DD-PBE0 on HSE06 geometries gives a manganese atom occupying a gallium lattice site in monoclinic Ga2O3 (charge 0, spin 2, on the Ga site with 6 O at a mean 2.00 Å, about C1 symmetry, nucleus: Ga with 4 O at 1.83 to 1.87 Å, 3.28 Å from the atom with the most spin, mean of 2 alike) a quadrupole coupling eQVzz/h of ⁶⁹Ga of 14.8 MHz and a net spin on the atom (in its Voronoi cell) of 0.003 electrons.
HSE06 hybrid DFT predicts that a vacancy of Ga next to a vacancy of N in wurtzite GaN (space group P63mc) (charge -1, spin 1/2, about C1 symmetry, nucleus: Ga with 4 N at 1.93 to 1.95 Å, 1.93 Å from the atom with the most spin) has a quadrupole coupling eQVzz/h of ⁶⁹Ga of -9.94 MHz, a field-gradient asymmetry η of 0.81, a net spin on the atom (in its Voronoi cell) of -0.002 electrons, a net s spin on the atom (in its PAW sphere) of -0.005 electrons, a net p spin on the atom (in its PAW sphere) of -0.011 electrons and a net d spin on the atom (in its PAW sphere) of 0.010 electrons.
DD-PBE0 on HSE06 geometries gives a defect pair of a nitrogen atom occupying an oxygen lattice site and an oxygen vacancy defect in InGaZnO4 (space group #10) (Ga and Zn ordered in rows, charge 0, spin 1/2, on the O site with 2 Ga and 2 Zn at a mean 1.99 Å and the O site with 2 Ga and 2 Zn at a mean 2.03 Å, about C1 symmetry, nucleus: Ga with 4 O at 1.90 to 2.07 Å, with the most spin) (remark: this charge is never the stable one) a quadrupole coupling eQVzz/h of ⁶⁹Ga of 26.6 MHz and a net spin on the atom (in its Voronoi cell) of 0.312 electrons.
HSE06 hybrid DFT predicts that a defect pair of a boron atom occupying a silicon lattice site and a gallium atom occupying a silicon lattice site in α-quartz SiO2 (charge -1, spin 1/2, about C1 symmetry, nucleus: Ga with 4 O at 1.78 to 1.91 Å, part of the defect, 1.91 Å from the atom with the most spin) has a quadrupole coupling eQVzz/h of ⁶⁹Ga of 29.9 MHz, a field-gradient asymmetry η of 0.31, a net spin on the atom (in its Voronoi cell) of -0.004 electrons, a net s spin on the atom (in its PAW sphere) of -0.005 electrons, a net p spin on the atom (in its PAW sphere) of -0.010 electrons and a net d spin on the atom (in its PAW sphere) of 0.005 electrons.